formula & space group & system & theory & remark & most positive stable charge state [e] & lower end of the stable charge-state range [e] \\
\hline
h-BN & P63/mmc, No. 194 & Co substituting for B (CoB) & r2SCAN+rVV10 with HSE06 band edges & this method missed its lab check & 1 & -2 \\